cadmium(II) sulfide in F-43m, at the lattice parameters of CdSe
functional: HSE06@PBE
calculated minimum direct energy gap: 1.557 eV
measured: unstrained CdS (wurtzite, P63mc): band gap 2.42 eV (at Γ)

GaSbSeTe2 in Imm2
functional: MACE-MPA-0 (machine-learned potential)
formation energy from the elements: -0.13 eV/atom

MoNbSe4 in P-6m2, at 4 gigapascals
functional: PBE+D3(BJ)
volume per atom: 19.1 Å³/atom

Pb2SnTiS6 in Amm2, at 4 gigapascals
functional: PET-MAD-S 1.6 (machine-learned potential)
volume per atom: 22.8 Å³/atom

hcp scandium, at 6 gigapascals
functional: GGA-PBE
D(E) averaged from about 0.2 eV below to about 0.2 eV above E_F: 1.827 states/eV per atom
Fermi-surface average of v_F: 2.580 10⁵ m/s

In4AuAlAs5P in Cm
functional: HSEsol
calculated band gap E_g: 0.00 eV

Ta5NbN3 in Cm
functional: LAK
D(E) averaged from about 0.2 eV below to about 0.2 eV above E_F: 0.318 states/eV per atom

WNbCN in I-4m2
functional: AM05
D(E) averaged from about 0.2 eV below to about 0.2 eV above E_F: 0.502 states/eV per atom

perovskite strontium tin oxide in Pnma, at 2.5 gigapascals
functional: HSE06@PBE
calculated band gap E_g: 3.61 eV
measured: SrSnO3 (orthorhombic perovskite, Pnma) at ambient pressure: band gap 4.27 eV (indirect)

Pt2PdIrSi4 in Pm
functional: GGA-PBEsol
mean distance d_avg of the 10 nearest atoms from the Ir site: 2.627 Å

GaAlNAs in P3m1
functional: DFT-LDA
remark: doubtful: differences from other cells or methods may come from unequal k-meshes, smearings or other settings; without LO-TO splitting
highest optical phonon frequency at Γ: 545 cm^-1

AgFeMnO4 in Imma
functional: PET-OMat-S (machine-learned potential)
remark: not the ground state
shear modulus (VRH average): 38.79 GPa
modulus of elasticity (Hill average): 106.0 GPa
Poisson's ratio ν_H in the Hill approximation: 0.367
isotropic aggregate V_P: 5.745 km s⁻¹
v_t (polycrystal): 2.633 km s⁻¹
Debye temperature Θ_D from the average sound velocity: 386.0 K